Calculated properties

When CrRbS$_{2}$O$_{8}$ in P-3 is calculated with CHGNet 0.3.0 (machine-learned potential), the stiffness matrix element C44 is 19.14 GPa, the ν$_{H}$ is 0.188, the longitudinal wave velocity of the polycrystalline aggregate is 3.911 km/s, the polycrystalline transverse sound velocity is 2.424 km/s and the Debye temperature (elastic) is 324.1 K. When Nb$_{13}$LiO$_{33}$ in C2/m (shear strain of +1.5% between the [100] and [010] directions) is calculated with PBEsol (remark: doubtful: the cells may differ in a second way, such as a distortion that only some of them made, so their differences needn't come from the stated change), the average electron effective mass is 0.83 mₑ. We ran DD-PBE0 on C$_{20}$H$_{17}$ClN$_{2}$O$_{4}$ in P1 (at p = 1.5 GPa) and found that its calculated band gap E$_{g}$ is 5.2 eV. When Zr$_{2}$Pr$_{2}$O$_{5}$S$_{2}$ in I4/mmm (at p = 10 GPa) is calculated with PBEsol, the magnetic moment per atom is 0.4 Bohr magnetons per atom. We ran MS-PBEl on MgB$_{4}$ in Pnma (+2.4% (001) biaxial strain) (remark: doubtful: the gap is so narrow that the bands may be inverted) and found that its directionally averaged hole effective mass (harmonic mean) is 0.190 mₑ. When GaB$_{4}$P$_{5}$ in R3m (-0.5% (0001) biaxial strain) is calculated with MS0, the mean density of states in a window of roughly ±0.2 eV centred on E$_{F}$ is 0.056 states/eV per atom. When In4AlP2As3 in R3m is calculated with HSE06+D3(BJ), the calculated E$_{g}$^dir is 0.909 eV. We ran sX-LDA on PtK$_{2}$C$_{6}$N$_{6}$ in P-31m and found that its calculated E$_{g}$^dir is 6.855 eV.